amorphous indium gallium oxide with an atomic In:Ga ratio of 1:2, Ga atom (bonded to 5 O; to 4 O without the defect; 3.71 Å from the defect) at interstitial H (charge +1; as a hydroxyl; nearest metals Ga at 2.6 Å, Ga at 2.6 Å, Ga at 2.7 Å, Ga at 3.1 Å and In at 3.3 Å)
functional: DFT-r2SCAN
remark: such values missed their lab check; a learned potential made the glass; includes a lasting rearrangement of the glass
C_Q (e²qQ/h) of ⁷¹Ga: -26.0 MHz
quadrupole asymmetry parameter η: 0.45

Pd-Al compound Pd₂Al₃ (P3̄m1), free-standing wire, 1.2 nm across and running along [21̄1̄0],, 30-atom Al₁₈Pd₁₂ repeat unit
functional: PBEsol on rescaled r2SCAN geometries
density of states at the Fermi level: 0.355 states/(eV atom)

amorphous InGaZnO_x (In/Ga/Zn molar ratio 1/2/1), O atom (neighbours Ga at 1.84 Å (which has 5 O), Ga at 1.86 Å (4 O), In at 2.15 Å (5 O)), no defects, quench #6, broadening = 1 eV, energy calibrated to expt. ZnO peak
functional: LAK with a full core hole on r2SCAN geometries
remark: not checked against measurements; a learned potential made the glass
X-ray absorption cross-section σ at O K-edge peak 1 of 3: 0.88 Mb
O K-edge absorption cross section at the 2nd of 3 peaks: 1.10 Mb
σ_peak (O K-edge XAS, peak 3 of 3): 0.32 Mb

O3≡Si• dangling bond near the SiO₂/Si₀.₇₅Ge₀.₂₅(001) interface, with the Si₀.₇₅Ge₀.₂₅ pseudomorphically strained to Si, 3.6 Å into the amorphous SiO2 from interface 2, total charge 0, reaction: Si-H + NH3 → Si-NH2 + H2
functional: DFT-HSE06
remark: one path at one site in one model; an end point may not be fully relaxed; the reactants have a lower arrangement; not checked against measurements
forward activation energy: 1.40 eV

slab model of the antipolar orthorhombic Pbca HfO₂ (001) surface (free-standing, 6 cation layers), indexed on a 10.0 × 5.2 × 5.0 Å cell, bare, doped with 2 N for O and 1 O vacancy per 52 Å² cell, dopants in the middle layers
functional: one-shot HSE06 on r2SCAN+rVV10 orbitals and geometries
remark: not checked against measurements; the k-mesh can miss a band edge
surface ionization potential on the side where the vacuum level lies higher: 7.66 eV
ionization potential (IP) at the face with the lower vacuum level: 5.35 eV
electron affinity of the surface with the higher vacuum level: 4.22 eV
electron affinity (EA) on the lower-vacuum-level side: 1.91 eV
calculated energy gap (counting any surface states): 3.44 eV

4H-SiC, Cᵢ–S_C center, at the h site of C, total magnetic moment 1 μ_B for q = +1 and 0 μ_B for q = 0, metastable configuration for q = +1
functional: DFT-HSE06
remark: it has rearranged away from the named sites; such energies were too low in their lab check
photon energy of vertical emission on electron capture at charge +1, if radiative: 2.05 eV
vertical photoionisation energy for electron release from charge state 0: 2.90 eV
vertical transition energy for radiative hole capture, initial charge state 0: 0.24 eV
vertical excitation energy from the VBM to the defect level, initial charge state +1: 1.09 eV

reaction 13/3 Al(CH3)3(g) + ZrF4(g) → ZrAl3(s) + 4/3 AlF3(g) + 13/2 C2H6(g)
functional: RPBE//rev-vdW-DF2
remark: this method missed its lab check, putting depositions too far uphill
ΔE_rxn (electronic): -3.89 eV
reaction free energy at 200 °C with each gas at 1 bar: -3.32 eV
reaction free energy at 300 °C with each gas at 1 bar: -3.30 eV
reaction free energy at 400 °C with each gas at 1 bar: -3.26 eV

splitting of the SiH₂-Si bond by NH₂O⁻ at a (100)-type edge atom of a water-solvated ten-atom silicon cage with dangling bonds saturated by hydrogen, with 3 extra explicit water molecules and 1 M etchant, via an associative route
functional: PBE0-D3(BJ)/SMD//B3LYP-D4
remark: this method missed its lab check; no saddle was found, so a constrained structure stands in for it; in ωB97M-V/SMD it lies below a neighboring minimum, so is no barrier from that side
G(TS3, Si-O forming) − G(separated reactants) at 25 °C: 55.5 kJ mol⁻¹

ZrSiO4 (I41/amd), Re on Zr's site
functional: DD-RSH-CAM
remark: spin-orbit coupling matters here, and is left out; less sure for a partly filled d or f shell; a charge may not be stable
(-/2-) charge transition level above the VBM: 7.03 eV
(-/2-) charge transition level below the CBM: 0.97 eV

cubic TiSrO₃ (Pm3̄m), P_O defect, Δμ_i = 0 for all elements, relative to the elemental phases
functional: rev-vdW-DF2 with HSE06 band edges
remark: an unsure finite-size correction; not checked against measurements
defect formation enthalpy with the Fermi energy at midgap: 2.06 eV
defect charge state q (E_F at midgap): 7 e

Al replacing Ti at the Σ5 [001] tilt boundary with symmetric (210) boundary planes in NaCl-structure TiN, most energetically favourable site, 1 impurity atom per 0.80 nm²
functional: DFT-r2SCAN
smallest Al-N spacing around the Al solute: 1.90 angstrom
net Bader charge of the Al solute: 2.51 e
V_Voronoi of the Al solute: 10.5 Å3

[Ce(H₂O)₈]³⁺(aq) + C₂H₃O₃⁻(aq) ⇌ [Ce(C₂H₃O₃)(H₂O)₇]²⁺(aq) + H₂O, ligand, in any protonation state: glycolate
functional: ωB97M-V/C-PCM//B3LYP-D4 with no outer waters
remark: the same calculation in ωB97M-V/SMD missed its lab check
log₁₀ K_bind (25 °C): 10.3

amorphous gallium zinc oxide with an atomic Ga:Zn ratio of 1:5, Zn atom (bonded to 4 O at 1.90 to 2.20 Å), non-defective cell, melt-quench realization 7
functional: r2SCAN with semicore states
remark: such values missed their lab check; a learned potential made the glass
⁶⁷Zn C_Q: -34.3 MHz

the aqueous equilibrium [Ba(H2O)9]²⁺ + C6H4O2²⁻ ⇌ [Ba(C6H4O2)(H2O)6] + 3 H2O, ligand, in any protonation state: catecholate
functional: PBE0-D3(BJ)/SMD//B3LYP-D4 with 12 explicit outer waters
remark: the same calculation in ωB97M-V/SMD missed its lab check; the method's mean absolute error on like measurements is 3.3 log units
log₁₀ K_bind (25 °C): 6.4

ZnO (P63mc) with Ce on 2.08% of the Zn sites (8.8×10²⁰ cm⁻³), periodic array of neutral dopants, at the undoped r2SCAN lattice, site symmetry m, no spin-orbit coupling
functional: LAK on r2SCAN geometries
remark: not checked against measurements; another form is close in energy, and other methods may prefer it; the relaxation didn't fully converge
E_F − E_C: 0.995 eV

clean α-Al₂O₃(0001) slab, surface Al atom (bonded to 3 O, and to F of the adsorbate; 0.3 Å above the adsorbate-free surface's top heavy atom; one of 3 alike) beside the adsorbed product of the step WF5* → WF4* + F* (earlier: WF6 dissociates at its bond to F), adsorbate coverage of 0.73 per nm²
functional: r2SCAN+rVV10
remark: the product may have lower forms
smallest bond length d(Al–O): 1.69 angstrom
maximum Al–O bond length: 1.84 angstrom
d(Al–F_ads): 1.77 angstrom

polar Pca2₁ phase of HfO₂ with 6.25 cat.% Gd and compensating vacancies on 1.56% of O sites, +1% biaxially strained (111) film, disorder represented by a single Hf₃₀Gd₂O₆₃ SQS, concerted polarization flip via Pbcm as the oxygens pass between cations from one side of their plane to the other
functional: DFT (LDA)
remark: the same calculation in r2SCAN+rVV10 missed its lab check; real films switch at far lower fields
theoretical intrinsic coercivity from the steepest slope of the polarization-reversal path, forward: 20.4 MV/cm
backward intrinsic coercive field (maximum-slope estimate from the switching path): 19.6 MV/cm

Cu-Al compound CuAl₂ (I4/mcm), Pd randomly substituted for Cu, 11.9 defects per 100 lattice sites, i.e. 36% of the Cu sublattice
functional: DFT-PBEsol
density of states at the Fermi level: 0.38 states/(eV atom)

InGaZnO4 (R3m) with Ta on 11.1% of the Zn sites (1.4×10²¹ cm⁻³), crystal with Ga and Zn in separate layers, periodic array of neutral dopants, at the undoped r2SCAN lattice, site symmetry m, no spin-orbit coupling
functional: HSE06 on r2SCAN geometries
remark: not checked against measurements; another form is close in energy, and other methods may prefer it
⟨E⟩ − E_VBM of the lowest majority-spin Ta d conduction-band level: 3.80 eV
low-energy edge of the first majority-spin tantalum d level in the conduction band, referenced to the valence band top: 3.78 eV
top of the lowest spin-majority Ta d-derived band in the CB, measured from the VBM: 3.81 eV
degree of filling of the lowest majority-spin tantalum d impurity level in the conduction band: 100 %
Ta character of the lowest majority spin Ta d-derived conduction-band level: 75 %

amorphous gallium zinc oxide with an atomic Ga:Zn ratio of 1:1, O atom (bonded to 1 Ga and 2 Zn at 1.82 to 1.92 Å), non-defective cell, melt-quench realization 4
functional: LAK on r2SCAN geometries
remark: such values missed their lab check; a learned potential made the glass
C_Q (e²qQ/h) of ¹⁷O: 4.71 MHz

Mo (Im3̄m), Ge randomly substituted for Mo, concentration of 6.0 per 100 host sites
functional: DFT-PBEsol
root-mean-square displacement of atoms from their ideal lattice positions: 0.03 angstrom
peak principal strain w.r.t. the perfect crystal of equal volume, any cell, error up to 2 percentage points: 0.1 %

titanium aluminum carbide (Ti₂AlC) (P6₃/mmc), vacancy-assisted Sn migration, substitutional on the Al site, paired with V_Al
functional: DFT-r2SCAN
remark: not checked against measurements
binding energy of the solute–vacancy pair (positive values mean binding): 0.17 eV

monoclinic (P21/c) HfO2 with Ga on 9.38% of the cation sites and P on 9.38% of the cation sites, stress-free, one quasi-random Hf26Ga3P3O64 cell
functional: DFT-PBEsol
remark: not checked against measurements
calculated energy gap (counting any defect levels): 3.75 eV

the reaction MoBr2* → MoBr* + Br* on Si-terminated tetragonal MoSi2(112) precovered with 12.1 O per nm², 1.24 nm² cell
functional: harmonic transition-state theory on rev-vdW-DF2
remark: this method missed its lab check on clean surfaces' barriers; the surface itself rearranges; the layer rearranges into a higher form than its reference, and a lower one may exist; the layer has a lower arrangement that the search missed; the saddle has no imaginary mode on a rigid slab; may include a further rebuilding of the surface
log10 of the backward rate constant in site⁻¹ s⁻¹ at 300 °C and unit coverages: 3.2

bare (110)-oriented copper surface, Cl atom (bonded to 2 Cu of the surface) of the adsorbed product of the step MoCl5 → MoCl4* + Cl*, adsorbate coverage of 0.93 per nm²
functional: RPBE ΔSCF on r2SCAN+rVV10 geometries
remark: its lab check passed, but had no case like this; the product may have lower forms
E_B(Cl 2p3/2) (E_F = 0, calibrated to one experimental line): 198.08 eV

amorphous In-Ga oxide (In:Ga = 1:1), In atom (bonded to 5 O; 3.72 Å from the defect) at an O vacancy holding one H (charge -1; as H on metal; the missing O was bonded to 2 In and 1 Ga; nearest metals Ga at 1.9 Å, In at 2.3 Å, In at 2.5 Å, In at 3.6 Å and Ga at 3.7 Å)
functional: HSE06 on r2SCAN geometries
remark: such values missed their lab check, which had only other elements; a learned potential made the glass; it may ionize in a larger cell; metals trap two of the electrons, and in HSE06 such forms are almost never as stable as charge +1; the sign means little, as η is near 1
QCC C_Q for In-115: 155 MHz

α-quartz SiO₂(101̄0) with 7.6 vicinal silanols per 100 Å², etch step (*O)2SiF2 + HF(g) → (*O)SiF3 + *OH (HF breaking the Si-O back bond, with a neighbouring group of the surface as the proton's relay; once the site has reacted with 1 HF), A_cell = 1.31 nm²
functional: transition-state theory on HSE06-D3(BJ)//r2SCAN+rVV10 with a ωB97M-V cluster correction
remark: r2SCAN+rVV10 missed its lab check on barriers
log10 of the elementary-step rate per free surface site in s⁻¹ from the gas at p = 1 Torr and T = 250 °C: -4.7
log10 of the elementary-step rate per free surface site in s⁻¹ from the gas at p = 1 Torr and T = 600 °C: -2.1
log10(k/s⁻¹) for barrier crossing from the adsorbed state at 25 °C: -10.5
log10(k/s⁻¹) for barrier crossing from the adsorbed state at 250 °C: -1.0
log10(k/s⁻¹) for barrier crossing from the adsorbed state at 600 °C: 4.1

a free-standing (111) film of 5 cation layers cut from polar orthorhombic (Pca21) Hf0.5Zr0.5O2, polar axis c, Hf and Zr in alternate planes, with 1 × (O added as a peroxide) on each face per 45 Å² cell
functional: PBEsol on r2SCAN+rVV10 geometries
remark: not checked against measurements; it may have no barrier to the lower form; only metastable
vacuum level step across the film (positive-polarization side minus negative-polarization side): -1.72 eV

interstitial Cl atom diffusing along the (112̄2) twin boundary of WC-prototype TaN
functional: RPBE
remark: not checked against measurements; the defect's lowest form includes an antisite, and might come apart; some host atoms leave their sites in the lowest form
migration barrier along the easiest direction, referenced to bulk: -3.25 eV
migration barrier in the easiest direction minus the bulk's, plus the segregation energy: -11.75 eV

the reaction dmap* → CH3N(CH3)CH2C(CH3)O* + H* on Al/Ni-terminated NiAl(110) precovered with 2.4 dmap per nm², 1.64 nm² cell, dmap: 1-dimethylamino-2-propoxide
functional: r2SCAN+rVV10//rev-vdW-DF2
remark: not checked against measurements; the layer rearranges into a higher form than its reference, and a lower one may exist; the layer rearranges into a lower form than its reference; the layer has a lower arrangement that the search missed
surface reaction energy ΔE, each adsorbate in its own cell: 0.51 eV

amorphous gallium zinc oxide with an atomic Ga:Zn ratio of 1:2, O atom (bonded to 1 Ga and 2 Zn; 2.71 Å from the defect) at an O vacancy holding one H (charge -1; as H on metal; the missing O was bonded to 4 Zn; nearest metals Zn at 1.8 Å, Zn at 1.8 Å, Zn at 2.0 Å, Zn at 2.2 Å and Ga at 3.1 Å)
functional: HSE06 on r2SCAN geometries
remark: such values missed their lab check; a learned potential made the glass; it may ionize in a larger cell; metals trap two of the electrons, and in HSE06 such forms are almost never as stable as charge +1; the sign means little, as η is near 1
C_Q (e²qQ/h) of ¹⁷O: 4.92 MHz

w-AlN, Hᵢ–Mg_Al center, spin-polarized, total moment 1 μB at charge state +1 and 0 μB at charge state 0
functional: DFT-HSE06
mass-weighted atomic displacement between the relaxed +1 and 0 charge states: 1.15 amu^½ Å
maximum ionic displacement between the +1 and 0 charge states: 0.13 angstrom